Calculated properties

a-InGaZnO$_4$ (cooling rate 3 K/ps), O atom (neighbours Ga at 2.04 Å (which has 5 O), In at 2.09 Å (5 O), In at 2.19 Å (6 O), In at 2.32 Å (4 O); 2.78 Å from the defect) at an O vacancy (charge +1; the missing O was bonded to 1 In, 1 Ga and 1 Zn; nearest metals In at 2.0 Å, Zn at 2.0 Å, Ga at 2.6 Å, Ga at 3.2 Å and In at 3.8 Å) | LAK on r²SCAN geometries (remark: a learned potential made the glass; it may ionize in a larger cell; this form is never the stable one in HSE06) | s-projected atomic spin population (PAW sphere) 0.006 electrons | n$_p$↑ − n$_p$↓ within the atomic PAW sphere 0.031 electrons